LiCdSb (No. 186) by PET-OMat-S (machine-learned potential) => heat of formation -0.34 eV/atom